Calculated properties

Calculations on O vacancy with added N near the amorphous SiO$_2$/amorphous InGaZnO$_4$ interface (6.4 Å into the a-InGaZnO$_4$ from interface 1) with HISS (remark: one site in one model; a metastable level in HSE06; the glass itself may hold the carrier; the defect moves or rebonds away from this site; includes a wider rearrangement of the stack; an unsure charge correction; the same calculation in HSE06 missed its lab check) yield a Fermi level above the amorphous InGaZnO$_4$ VBM at which charge states +4 and +3 have equal formation energy of 3.45 eV.